Simulation summary

Formula & Case & Functional & Remark & Result \\
\hline
In-doped wurtzite GaN with In on 8.33% of cation sites & single-domain (0001) epitaxial film, -1% biaxial strain, alloy modeled by one Ga₄₄In₄N₄₈ SQS & r2SCAN+rVV10 & - & clamped-ion piezoelectric stress constant e33 -0.90 C m⁻²; internal-strain part of the piezoelectric stress constant e33 1.63 C m⁻²; C33 at fixed internal atomic coordinates 467 GPa \\
O_i in a-In-Ga-Zn-O (In:Ga:Zn = 1:3:2) & at a site where it rests at charge 0 as a peroxide ion, with O bonded to Zn at 1.98 Å, Zn at 2.07 Å, and O bonded to Ga at 1.85 Å, Ga at 2.13 Å, Fermi level at the conduction band minimum, against ½O2 & DFT-HSE06 & a learned potential made the glass; not checked against measurements, and a related check on crystals missed; one site in one model; includes a lasting rearrangement of the glass & ΔEf (charge -2) -1.29 eV \\
Cu₂O (111) surface, no adsorbates & reaction Cu(OCH3)* + H* (on O) → Cu vacancy holding 1 H + Cu(OCH3)(g) at a top Cu atom (originally bonded to 1 O), 1.24 nm² supercell & RPBE//r2SCAN+rVV10 & not checked against measurements; its electronic state is in doubt & desorption energy of the volatile etch product 2.04 eV \\
BuNH2 adsorbed on bare Co(0001) & coverage 1.19 per nm², intact & r2SCAN+rVV10 & this method missed its lab check & electronic adsorption energy ΔE_ads, exothermic negative -1.44 eV \\